Computed values

[vdW-DF2] SnSSe, freestanding sheet, +0.75% in-plane uniaxial strain perpendicular to the shortest lattice vector (remark: doubtful): E_vac − E_CBM = 6.2 eV